Simulation summary

PBEsol run on baddeleyite (zirconium oxide), H_O, threefold O site, charge +1 finished: distance between H and its nearest O neighbour = 2.44 angstrom, H–O stretching force constant for the nearest O atom = 1.7 eV/Å², interatomic distance r_H–O (2nd nearest O) = 2.47 angstrom, H–O stretching force constant for the 2nd nearest O atom = 1.6 eV/Å²